First-principles data

Compound & System & Theory & Remark & min. N-Si bond distance [angstrom] & Longest N-Si bond distance [angstrom] & r(N_surf–Hf_ads) [angstrom] \\
\hline
adsorbate-free β-Si$_3$N$_4$(10$\bar{1}$0) & surface N atom (bonded to 3 Si, and to Hf of the adsorbate; 0.3 Å above the adsorbate-free surface's top heavy atom) beside intact adsorbed Hf(NMe2)4, coverage 0.76 per nm² & r²SCAN+rVV10 & at best metastable, as a reacted form is lower; a bond of the surface opens & 1.74 & 1.92 & 2.57 \\